{"formula": "Sc6MoO12", "sg": "R-3", "xc": "HSE", "E_f [eV/atom]": -3.36}
{"formula": "Ge5 Si1 Ti2 Zr1", "sg": "C2", "xc": "r²SCAN", "E_f [eV/atom]": -0.41}
{"formula": "palladium silicide Pd2Si", "sg": "P63/mmc", "xc": "r²SCAN", "E_f [eV/atom]": -0.48, "measured": "Pd2Si (P-62m): formation enthalpy -240 kJ/mol (298 K)"}
{"formula": "O8 Sb2 Sn1 Sr1", "sg": "C2/m", "xc": "vdW-DF", "remark": "doubtful: it includes the strain energy of another functional's geometry", "E_f [eV/atom]": -1.51}
{"formula": "B1 Ga2 N2 Sb1", "sg": "P3m1", "xc": "rev-vdW-DF2", "E_f [eV/atom]": -0.06}
{"formula": "Nb-V-Mo compound Nb2V3Mo", "sg": "R-3m", "xc": "SevenNet-0 (machine-learned potential)", "E_f [eV/atom]": -0.09}
{"formula": "Al1 In3 N1 Sb3", "sg": "P3m1", "xc": "MS-B86bl", "E_f [eV/atom]": 0.20}
{"formula": "monoclinic wolframite-type CuWO4", "xc": "HSE", "remark": "not the ground state", "E_f [eV/atom]": -1.64, "measured": "CuWO4 (P-1): formation enthalpy -1105 kJ/mol (298 K)"}
{"formula": "Sc4PdCo3", "sg": "R-3m", "xc": "RPA@r2SCAN", "E_f [eV/atom]": -0.45}
{"formula": "magnesium aluminum hafnium oxide MgAl2HfO6", "sg": "P-3m1", "xc": "SevenNet-l3i5 (machine-learned potential)", "remark": "doubtful: it includes the strain energy of another functional's geometry", "E_f [eV/atom]": -2.94}
{"formula": "As1 In2 P1", "sg": "P4/mmm", "xc": "r2SCAN+D3(BJ)", "E_f [eV/atom]": -0.14}
{"formula": "Li8In", "sg": "I4/mmm", "xc": "SCAN", "remark": "doubtful: it includes the strain energy of another functional's geometry", "E_f [eV/atom]": -0.15}